AlN(0001) surface with NH2 on 75 % of the outermost Al atoms and NH3 on the remaining 25 %, recoil ejection of NH3 from the surface, kick along the outward normal to the group NH3 as a whole, which has 1 N-Al bond to the surface and whose N lies 0.61 Å below the highest atom, 1.00 nm² cell at 0 K; r²SCAN molecular dynamics (remark: not checked against measurements; may be off, as the trajectory didn't conserve energy well); outward E_kin of NH3 after escape (estimate for 2.618 eV recoil) 0.01 eV